r2SCAN+rVV10 run on calcium indium sulfide (Cccm, No. 66) finished: mass density = 3.94 g cm⁻³, atomisation energy per atom = 4.05 eV per atom [experimental value: CaIn2S4 (spinel, Fd-3m): density 4.198 g/cm³ (X-ray density)]
revTPSS run on Cu2RuBr5 (Cm) finished: mass density = 5.35 g cm⁻³, density of states at the Fermi energy = 0.68 per eV per atom
r²SCAN run on PbBe2(PO4)2 (P2_1/c, No. 14) finished: mass density = 4.48 g cm⁻³, decomposition energy (negative if stable) = -57 meV/atom, atomisation energy per atom = 5.62 eV per atom [experimental value: density 4.504 g/cm³ (hurlbutite type, calculated from X-ray cell, X-ray diffraction)]
r2SCAN+U run on lanthanum chromate(V) (I4_1/a, No. 88) finished: mass density = 5.27 g cm⁻³, decomposition energy (negative if stable) = 16 meV/atom
r²SCAN run on Mg2Sn3O8 (P63mc) finished: mass density = 5.61 g cm⁻³, decomposition energy (negative if stable) = 67 meV/atom, atomisation energy per atom = 4.91 eV per atom
r²SCAN run on Hf2Ta2Cu2Ge2Si4SeS (P4mm, No. 99) finished: mass density = 9.14 g cm⁻³, decomposition energy (negative if stable) = 51 meV/atom, atomisation energy per atom = 5.53 eV per atom, density of states at the Fermi energy = 0.16 per eV per atom
r²SCAN run on BiVO3 (R3c) finished: mass density = 8.30 g cm⁻³, decomposition energy (negative if stable) = 123 meV/atom, atomisation energy per atom = 5.04 eV per atom
r²SCAN run on Mn9Cu2Al5 (P4/mmm, No. 123) finished: mass density = 5.78 g cm⁻³, decomposition energy (negative if stable) = 64 meV/atom, atomisation energy per atom = 3.61 eV per atom, density of states at the Fermi energy = 0.54 per eV per atom
r2SCAN+U run on Ba2MnUO6 (I4/m, No. 87) finished: mass density = 7.22 g cm⁻³, decomposition energy (negative if stable) = -23 meV/atom
r²SCAN run on MgB16N16 (P3m1, No. 156) finished: mass density = 3.48 g cm⁻³, decomposition energy (negative if stable) = 138 meV/atom, atomisation energy per atom = 6.58 eV per atom
r²SCAN run on Ba3Lu2O5I2 (I4/mmm) finished: mass density = 6.60 g cm⁻³, decomposition energy (negative if stable) = 14 meV/atom, atomisation energy per atom = 5.73 eV per atom
r²SCAN run on CaThGe3O9 (R-3, No. 148) finished: mass density = 6.37 g cm⁻³, decomposition energy (negative if stable) = 53 meV/atom, atomisation energy per atom = 5.78 eV per atom
r²SCAN run on NbNi6Be (Pm-3m, No. 221) finished: mass density = 8.61 g cm⁻³, decomposition energy (negative if stable) = 46 meV/atom, atomisation energy per atom = 4.98 eV per atom, density of states at the Fermi energy = 0.33 per eV per atom
r2SCAN+rVV10 run on RuW17S36 (Amm2, No. 38) finished: mass density = 7.43 g cm⁻³, decomposition energy (negative if stable) = 47 meV/atom, atomisation energy per atom = 5.68 eV per atom
r2SCAN+rVV10 run on Na4In3GaGe4Se16 (P-4, No. 81) finished: mass density = 4.48 g cm⁻³, decomposition energy (negative if stable) = 16 meV/atom, atomisation energy per atom = 3.38 eV per atom
r²SCAN run on Cs12Ag5BiAuTa5Te20Se4 (F222, No. 22) finished: mass density = 5.28 g cm⁻³, decomposition energy (negative if stable) = 68 meV/atom, atomisation energy per atom = 3.36 eV per atom
r2SCAN+rVV10 run on LaAgTeS (R-3m) finished: mass density = 6.09 g cm⁻³, decomposition energy (negative if stable) = 14 meV/atom, atomisation energy per atom = 4.73 eV per atom
r2SCAN+U run on Rb2Ba4Mn5TeO18 (R-3m) finished: mass density = 5.86 g cm⁻³, decomposition energy (negative if stable) = 38 meV/atom
r2SCAN+rVV10 run on Mg3Sc6Hf2Te16 (C2/m, No. 12) finished: mass density = 5.74 g cm⁻³, decomposition energy (negative if stable) = 6 meV/atom, atomisation energy per atom = 4.36 eV per atom
r²SCAN run on Sn(AsO4)(OH)·H2O (P-1, No. 2) finished: mass density = 3.81 g cm⁻³, decomposition energy (negative if stable) = 19 meV/atom, atomisation energy per atom = 4.08 eV per atom
r²SCAN run on CsOs8Si6As2 (P4/mmm) finished: mass density = 11.81 g cm⁻³, decomposition energy (negative if stable) = 96 meV/atom, atomisation energy per atom = 6.12 eV per atom, density of states at the Fermi energy = 0.41 per eV per atom
r²SCAN run on Mg2PtCu3 (R-3m, No. 166) finished: mass density = 8.20 g cm⁻³, decomposition energy (negative if stable) = -6 meV/atom, atomisation energy per atom = 3.84 eV per atom, density of states at the Fermi energy = 0.26 per eV per atom
r²SCAN run on Li5NiCu2Sn3 (I-4m2, No. 119) finished: mass density = 5.49 g cm⁻³, decomposition energy (negative if stable) = 41 meV/atom, atomisation energy per atom = 3.01 eV per atom, density of states at the Fermi energy = 0.34 per eV per atom
r²SCAN run on K2VMo7S16 (P1, No. 1) finished: mass density = 3.63 g cm⁻³, decomposition energy (negative if stable) = 73 meV/atom, atomisation energy per atom = 4.57 eV per atom